With PW6B95-D3(BJ)//ωB97X-D3(BJ), we obtain for the gas-phase protolysis Ti(CH3)2Cp2 + HI → Ti(CH3)Cp2I + CH4 (remark: the same calculation in ωB97M-V missed its lab check on activation energies) a singlet TS enthalpy at 298 K with respect to the isolated reactants (step 1 of 2) of -3.6 kJ mol⁻¹.
With ωB97M-V//ωB97X-D3(BJ), we obtain for the gas-phase addition MoO2(acac)2 + BCl3 → MoO(BCl2O)(acac)2Cl (acac: acetylacetonate) (remark: not checked against measurements) a singlet TS enthalpy at 298 K with respect to the isolated reactants (step 2 of 2) of -17.7 kJ mol⁻¹.